{"compound": "Rb2TeO4", "space_group": "I-42m", "method": "SevenNet-0+D3(BJ) (machine-learned potential)", "C44 [GPa]": 1.73, "Hill-averaged Poisson ratio": 0.422, "v_L (polycrystal) [km s⁻¹]": 2.696, "transverse elastic wave velocity in the polycrystal [km s⁻¹]": 0.988, "Debye temperature Θ_D from the average sound velocity [K]": 108.4}
{"compound": "SrLaPS", "space_group": "No. 160", "method": "SevenNet-0 (machine-learned potential)", "Hill-averaged shear modulus G_H [GPa]": 27.07, "aggregate Young's modulus Y (VRH) [GPa]": 70.02, "C11 [GPa]": 91.60, "C12 [GPa]": 38.36, "C13 [GPa]": 40.42, "C33 [GPa]": 86.10}
{"compound": "Ga₆AlP₅As₂", "space_group": "No. 160", "method": "r²SCAN", "formation energy [eV per atom]": -0.52}
{"compound": "rutile-type ZrO₂", "space_group": "No. 136", "experiment": "ZrO2 (monoclinic, P21/c): highest zone-centre phonon = 757 cm⁻¹ (highest Raman-active mode, Raman spectroscopy)", "method": "HSE06", "remark": "without LO-TO splitting", "highest optical phonon frequency at Γ [cm-1]": 787}
{"compound": "Ba2HfTaO6", "space_group": "P4/mmm", "method": "r²SCAN", "volume [Å³/atom]": 14.1}
{"compound": "TiIrCu₂ intermetallic", "space_group": "No. 123", "method": "r²SCAN", "formation energy [eV per atom]": -0.33}
{"compound": "strontium magnesium phosphide SrMg₂P₂", "space_group": "No. 164", "method": "PET-MAD-S 1.6+D3(BJ) (machine-learned potential)", "direction-averaged lattice contribution to the thermal conductivity at room temperature [W/(m·K)]": 7.514, "phonon thermal conductivity perpendicular to the c-axis at room temperature [W/(m·K)]": 8.010, "lattice contribution to the c-axis thermal conductivity at room temperature [W/(m·K)]": 6.523, "lattice thermal conductivity (κ_xx + κ_yy + κ_zz)/3 at room temperature with one isotope per element [W/(m·K)]": 7.624}
{"compound": "Pb₅SnS₄Se₂", "space_group": "No. 164", "system": "(112̄0)-plane biaxial strain: -1.2%", "method": "GGA-PBEsol", "strain-induced change in total energy [meV per atom]": 2.441, "mean in-plane stress σ_∥ (positive = tensile) [GPa]": -1.294}